MgSn5S6 (No. 12) / r2SCAN+rVV10 / calculated smallest direct gap 0.491 eV
BeCd5Te6 (P3m1), +2.4% biaxial strain in the (11-20) plane / PBE0-1/3 / calculated smallest direct gap 2.559 eV
Pb5Sn2Te7 (Immm), Immm order with 43% unlike pairs / HSE06 / calculated smallest direct gap 0.774 eV
Cu4Cd2HfSnS8 (No. 38), uniaxially strained by +1.6% along [100] / Hartree-Fock / calculated smallest direct gap 8.578 eV